DFT results

formula & symmetry & system & theory & remark & result \\
\hline
Pt3Ag5 & Cmmm & - & DFT-PBEsol & without LO-TO splitting & maximum zone-center phonon frequency (no LO-TO splitting) 193 cm^-1 \\
PdAg2Zn2 & R-3m & - & PET-OMat-S (machine-learned potential) & - & stiffness matrix element C44 32.74 GPa; polycrystalline Poisson's ratio ν (Hill average) 0.374; longitudinal sound velocity v$_{l}$ (polycrystalline) 3.821 km/s; isotropic aggregate V$_{S}$ 1.715 km/s; Debye temperature (elastic) 229.2 K \\
SnAsS$_{3}$ & C2/m & - & DFT-HSE06 & doubtful & imaginary refractive index (589 nm) 0.003; optical constant n at 193 nm 1.685 \\
Ti$_{2}$TaCo & I4/mmm & - & PET-OMat-S (machine-learned potential) & - & compression modulus 151 GPa \\
Pt$_{2}$PdSe$_{6}$ & P$\bar{3}$1m & +2.25% shear, axes [11$\bar{2}$0] and [1$\bar{1}$00] & r2SCAN+D3(BJ)-ATM & - & theoretical band-gap energy 0.00 eV \\
gallium indium aluminum nitride GaInAl2N4 & No. 12 & lattice parameters set to ScInAl2N4 values & DFT-PBEsol & - & Debye temperature (elastic) 683.8 K \\
LuHBrI & P3m1 & - & rev-vdW-DF2 & - & theoretical band-gap energy 3.00 eV \\
Mg$_{3}$LiAg$_{2}$ & P4/mmm & - & DFT-PBEsol & without LO-TO splitting & maximum zone-center phonon frequency (no LO-TO splitting) 336 cm^-1 \\
BaAgAsS$_{4}$ & I$\bar{4}$ & - & HSE06+BSE & - & binding energy E$_{bind}$ of the lowest momentum-direct exciton 0.766 eV; optical gap (lowest bright exciton) 2.348 eV \\
UAu$_{2}$ & P6/mmm & - & PET-OMat-S (machine-learned potential) & not the ground state; without LO-TO splitting & maximum zone-center phonon frequency (no LO-TO splitting) 134 cm^-1 \\
InGaCl$_{6}$ & C2 & - & HSE06+D3 & - & theoretical E$_{g}$^dir 5.277 eV; G$_{H}$ 7.44 GPa; VRH-averaged elastic modulus E 19.21 GPa; polycrystalline Poisson's ratio ν (Hill average) 0.291 \\
CrNbO$_{3}$ & R$\bar{3}$c & - & SCAN & - & theoretical band-gap energy 0.00 eV \\
C$_{4}$H$_{6}$N$_{4}$O$_{3}$Se$_{2}$ & P$\bar{1}$ & - & r2SCAN+D3(BJ)-ATM & - & theoretical E$_{g}$^dir 3.429 eV \\
Ta$_{7}$W & R$\bar{3}$m & - & SevenNet-l3i5 (machine-learned potential) & - & formation enthalpy -0.03 eV per atom \\
NaLiGaSbS$_{4}$ & P2/m & keeping the NaLiScSbS$_{4}$ lattice & DFT-PBEsol & - & orientationally averaged effective hole mass (harmonic average) 0.543 m0 \\
Mo4AuGeC2 & P-6m2 & -2.4% uniaxial strain along [11-20] & DFT-PBEsol & - & cell volume per atom 13.2 Å³/atom \\
HfMnIrRh & F-43m & - & DFT-r2SCAN & - & cell volume per atom 15.7 Å³/atom \\
MgCdSe$_{2}$ & P$\bar{4}$m2 & - & DD-r2SCANH & - & theoretical E$_{g}$^dir 2.829 eV \\
Ba2AuN & Cmcm, no. 63 & (001) in-plane biaxial strain of +2%, no out-of-plane cell relaxation & MACE-MPA-0 (machine-learned potential) & - & strain energy 5.977 meV per atom; average in-plane stress (tensile positive) 1.612 GPa \\
Nb$_{4}$Mo$_{3}$Ni$_{2}$ & P$\bar{3}$m1 & -0.75% uniaxial deformation along [1$\bar{1}$00] & SevenNet-l3i5 (machine-learned potential) & - & cell volume per atom 15.9 Å³/atom \\
WTi3O8 & Immm & - & DFT-HSE06 & - & theoretical band-gap energy 0.00 eV \\
Li$_{8}$SnPbO$_{8}$ & Amm2 & - & DFT (LDA) & doubtful: it includes the strain energy of another functional's geometry & formation enthalpy -1.96 eV per atom \\
Co$_{2}$RuPd & P2$_{1}$/m & - & PET-OMat-S (machine-learned potential) & - & lowest zone-center optical phonon frequency (negative if imaginary) 72.46 cm^-1 \\
Cd$_{2}$Zn$_{3}$Se$_{3}$Te$_{2}$ & R3m & at p = 2 GPa & GW (G₀W₀@r2SCAN) & - & theoretical band-gap energy 1.05 eV \\